Calculated properties

K2Cd4MnO4(ClO4)(OH)8 (P1)
functional: DFT-r2SCAN
density: 3.56 g/cc
energy above the convex hull of competing phases: 38 meV atom⁻¹
cohesive energy of the solid: 3.46 eV/atom

KCuFe2Se4·H2O (P41)
functional: DFT-HSE06
computed VBM–CBM gap: 1.52 eV